ScB12 (100) (Fm-3m) with a HfSi (210) (Pnma) overlayer; r²SCAN+rVV10; work per unit area to separate the interface into two free surfaces 3.39 J/m2; shortest interfacial contact distance 2.01 angstrom; work function of HfSi minus that of ScB12 -0.88 eV
Ag3Sn/CdS (0001) interface; r²SCAN; specific interfacial energy 0.57 J/m2
InAs–InSb0.3125P0.6875 heterointerface, pseudomorphic on GaSb(001); HSE06 + SOC; valence band step from InSb0.3125P0.6875 to InAs -0.120 eV; theoretical band gap Eg of InAs 0.263 eV
Ba2TiO4 (10-1) (P21/c) with an Ag (111) (Fm-3m) overlayer; r²SCAN+rVV10; shortest interfacial contact distance 2.22 angstrom; interface dipole 1.74 eV
P21/m Pt6Si5(001) on Imma Zn2SnO4(101) [spinel (111)]; r²SCAN+rVV10; shortest interfacial contact distance 1.68 angstrom; interface dipole 1.52 eV
CdSe (11-20) (P63mc) with a MoO3 (100) (Pnma) overlayer; r²SCAN+rVV10; work per unit area to separate the interface into two free surfaces 0.22 J/m2; shortest interfacial contact distance 2.82 angstrom; interface dipole 0.90 eV
Ge2ON2 (100) (Cmc21) with a Zr3AlN (001) (Cmcm) overlayer; r²SCAN+rVV10; shortest interfacial contact distance 2.13 angstrom; interface dipole -2.85 eV
WSi2 (101) (I4/mmm) with a LaOBr (001) (P4/nmm) overlayer; r²SCAN+rVV10 (remark: this method missed its lab check); static relative permittivity of the film normal to the interface 11.1
Bi (01-12) (R-3m)/ZrO2 (11-1) (P21/c); r²SCAN+rVV10 with HSE06 band edges (remark: this method failed a lab check: a barrier's change between two metals on one substrate); φBn 1.44 eV; φBp 3.77 eV
β-In0.5Al1.5O3–β-Ga1.25Al0.75O3 heterointerface, pseudomorphic on β-Ga1.25Al0.75O3(−201); a dielectric-dependent hybrid + SOC; conduction band step from β-In0.5Al1.5O3 to β-Ga1.25Al0.75O3 -0.305 eV; theoretical band gap Eg of β-In0.5Al1.5O3 6.091 eV; theoretical band gap Eg of β-Ga1.25Al0.75O3 5.946 eV
Ag on BAs(001); r²SCAN; specific interfacial energy 0.81 J/m2
Zn0.125Cd0.5625Mg0.3125Se–ZnTe heterointerface, pseudomorphic on ZnTe(001); HSE06 + SOC; conduction band step from Zn0.125Cd0.5625Mg0.3125Se to ZnTe 1.003 eV; valence band step from ZnTe to Zn0.125Cd0.5625Mg0.3125Se -0.980 eV; theoretical band gap Eg of Zn0.125Cd0.5625Mg0.3125Se 1.967 eV; theoretical band gap Eg of ZnTe 1.989 eV